[derived from G0W0 with the Bethe-Salpeter equation (from r2SCAN)] antifluorite Na2Se in Fm-3m: calculated absolute offset of the optical energy gap from 5.2 eV = 1.31 eV
[derived from G0W0 with the Bethe-Salpeter equation (from r2SCAN)] monoclinic MgAl2H8 in C2/m: calculated absolute offset of the optical energy gap from 5.2 eV = 0.18 eV
[derived from G0W0 with the Bethe-Salpeter equation (from r2SCAN)] Rb2CaMgH6 in Fm-3m: calculated absolute offset of the optical energy gap from 5.2 eV = 0.14 eV